Crystal & Space group & System & Theory & Remark & Result \\
\hline
molybdenum mononitride & P31c, trigonal & - & DFT-r2SCAN & - & density of states N(E) averaged over approximately E$_{F}$ ± 0.4 eV 0.362 states/eV per atom \\
In$_{2}$Ag$_{3}$La & P6$_{3}$/mmc, hexagonal & neutral La antisite on the In site (LaIn), 36-atom host supercell & DFT-PBEsol & - & density of states N(E) averaged over approximately E$_{F}$ ± 0.4 eV 0.415 states/eV per atom \\
TaW2Mo & P4mm & neutral Ta-on-W antisite (8-fold site), 32-atom cell & DFT-HSE06 & - & density of states N(E) averaged over approximately E$_{F}$ ± 0.4 eV 0.364 states/eV per atom \\
CoFeCaC$_{2}$ & I-4m2, tetragonal & Cd-on-Ca substitution (CdCa), sublattice concentration 1/5 & DFT-r2SCAN & - & density of states N(E) averaged over approximately E$_{F}$ ± 0.4 eV 0.389 states/eV per atom \\
AlAg$_{2}$Ti$_{3}$ & P4/mmm, tetragonal & - & r2SCAN+rVV10 & doubtful: the cells may be in different spin or electronic states, so their differences needn't come from the stated change & density of states N(E) averaged over approximately E$_{F}$ ± 0.4 eV 0.764 states/eV per atom \\
trigonal BaSi2 & P-3m1 & - & vdW-DF2 & - & density of states N(E) averaged over approximately E$_{F}$ ± 0.4 eV 0.192 states/eV per atom \\
epsilon-dititanium nitride & - & neutral H interstitial (H$_\text{i}$), 24-atom host supercell & DFT-PBEsol & - & density of states N(E) averaged over approximately E$_{F}$ ± 0.4 eV 0.472 states/eV per atom \\
ScHf2N3 & P-3m1 & V substituting for Hf, 1 in 8 & SOGGA & - & density of states N(E) averaged over approximately E$_{F}$ ± 0.4 eV 0.277 states/eV per atom; spin polarisation of the electronic states near the Fermi level -1.10 %; net magnetic moment of the simulation cell (spin only) 1.414 μB; maximum spin magnetic moment on a single atom 1.401 μB \\
Sc$_{3}$Si$_{2}$ & P4/mbm, tetragonal & Ni-on-Si substitution (NiSi), sublattice concentration 1/12 & DFT-HSE06 & - & density of states N(E) averaged over approximately E$_{F}$ ± 0.4 eV 0.563 states/eV per atom \\
Ca2Pt4ZnSn3 & P-4m2 & neutral Ca vacancy, 30-atom cell & rev-vdW-DF2 & - & density of states N(E) averaged over approximately E$_{F}$ ± 0.4 eV 0.523 states/eV per atom \\
ordered Hf$_{2.5}$Zr$_{0.5}$C$_{2}$N & P3m1, trigonal & - & DFT-HSE06 & - & density of states N(E) averaged over approximately E$_{F}$ ± 0.4 eV 0.136 states/eV per atom \\
Ru$_{2}$YbP$_{2}$ & I4/mmm, tetragonal & neutral vacant P site (VP), 25-atom host supercell & DFT-r2SCAN & doubtful: the average over energy may be far from the value at the Fermi level itself, and can even change the other way & density of states N(E) averaged over approximately E$_{F}$ ± 0.4 eV 2.335 states/eV per atom \\
In$_{4}$MnCaS$_{8}$ & R3m, rhombohedral & Ga-on-In substitution (GaIn) (4-fold site), sublattice concentration 1/8 & HSEsol & not the ground state & density of states N(E) averaged over approximately E$_{F}$ ± 0.4 eV 0.028 states/eV per atom; spin polarisation of the electronic states near the Fermi level 97.85 %; net magnetic moment of the simulation cell (spin only) 10 μB; maximum spin magnetic moment on a single atom 4.512 μB \\
WHfSi & Pnma, orthorhombic & neutral vacant Hf site (VHf), 24-atom host supercell & rev-vdW-DF2 & - & density of states N(E) averaged over approximately E$_{F}$ ± 0.4 eV 0.338 states/eV per atom \\
Ga$_{6}$RhIr$_{2}$ & P-3m1, trigonal & Si-on-Ga substitution (SiGa) (next to 4 Ir), sublattice concentration 1/24 & DFT-PBEsol & - & density of states N(E) averaged over approximately E$_{F}$ ± 0.4 eV 0.425 states/eV per atom \\
Ba$_{2}$SbTe$_{5}$ & I4mm, tetragonal & Sn-on-Sb substitution (SnSb), sublattice concentration 1/4 & DFT-r2SCAN & - & density of states N(E) averaged over approximately E$_{F}$ ± 0.4 eV 0.228 states/eV per atom \\